First-principles data

1. amorphous Al₂O₃ with fluorine, reconstructed, one impact of a neutral 35 eV Ar atom, incident along the normal, aimed at a point 0.1 Å from the middle of the widest gap between the top atoms, trajectory axis 0.39 Å from Al sitting 1.4 Å below the top and 1.55 Å from O sitting 0.9 Å below the top, slab temperature 0 K, at maximum force on the projectile: r²SCAN molecular dynamics (remark: one trajectory, not a mean; a learned potential made the glass) force on the projectile 62.5 eV/Å, distance from the projectile to the nearest Al atom 1.44 Å, depth of the projectile (below the host's highest atom, negative above it) 0.11 Å, kinetic energy of the projectile 10.23 eV
2. N on As's site with added H near the interface of Al2O3 on As-terminated In0.5Ga0.5As(001), 3.8 Å beneath the top (001) surface of In₀.₅Ga₀.₅As, As-terminated, in contact with Al₂O₃, interface 1: HSE06 (remark: one site in one model) net spin moment (charge state +1) 0.00 μB
3. SiH2(NEt2)2 adsorbed on bare GaN(10-10), intact molecule, surface coverage 0.55 nm^-2: r²SCAN+rVV10 (remark: partly dissociated, with a bond stretched by over 18%) deformation energy of the surface 0.96 eV, deformation energy of the adsorbate 4.70 eV, interaction energy of the deformed adsorbate and surface -9.50 eV, nonlocal dispersion term of the adsorption energy -0.89 eV
4. F-43m BAs with [Be_B] = 1.1×10²¹ cm⁻³ (3.12% of B sites), neutral dopants in a periodic supercell, undoped r2SCAN lattice parameters, without SOC: LAK on r²SCAN geometries (remark: not checked against measurements) Fermi level below the valence band edge (undoped host with as many holes in rigid bands) 0.386 eV, density of states at the Fermi level (undoped host with as many holes in rigid bands) 4.8e+21 per eV per cm³